When ordered Ti₂IrSi₁.₅Ge₀.₅ [#8] is calculated with hybrid DFT (HSE06) (remark: doubtful: it includes the strain energy of another functional's geometry), the heat of formation is -1.0 eV/atom.

We ran GFN1-xTB (tight binding) on Ru₇Pt [#42] (+2% uniaxial strain along [010]) and found that its strain energy per atom is 6.118 meV atom⁻¹ and its tension-positive uniaxial stress is 5.667 GPa.

When CuIn₅S₄Se₄ [#111] is calculated with DFT (PBEsol), the heat of formation is -0.5 eV/atom.

When Ti₂W₃Ni [#5] (at 6 GPa) is calculated with DFT (PBEsol), the density of electronic states g(E) within roughly 0.2 eV on either side of the Fermi level is 0.959 states/eV per atom.

We ran r2SCAN+rVV10 on HgCN₂ [#14] (at 2 GPa) and found that its computed direct gap E_g,dir is 2.199 eV.

We ran LAK on Pb₅GeO₈ [#2] (-1% biaxial strain in the (001) plane) (remark: doubtful) and found that its electron band mass is 1.32 m₀.

When NbMoW₅ [#8] is calculated with MACE-MPA-0 (machine-learned potential) (remark: without LO-TO splitting), the top zone-centre optical mode is 239 1/cm.

We ran rev-vdW-DF2 on Ca2TaIr4Si3 [P-4m2] and found that its heat of formation is -0.8 eV/atom.

When NbW₃Mo [#42] (at 8 GPa) is calculated with DFT (r2SCAN), the density of electronic states g(E) within roughly 0.2 eV on either side of the Fermi level is 0.409 states/eV per atom.

We ran PET-OMat-S (machine-learned potential) on Ba₂Ta₃O₈ [#12] (remark: doubtful: it relaxed to a cell whose proportions differ from the given one's by over 8%; without LO-TO splitting) and found that its top zone-centre optical mode is 583 1/cm.

We ran MVS on Cs2InCrI6 [Fm-3m] (remark: not the ground state) and found that its computed energy gap is 0.2 eV.

When PbGe₇SeTe₇ [#8] (-1.5% uniaxial strain along [100]) is calculated with DFT (r2SCAN), the electron band mass is 0.30 m₀.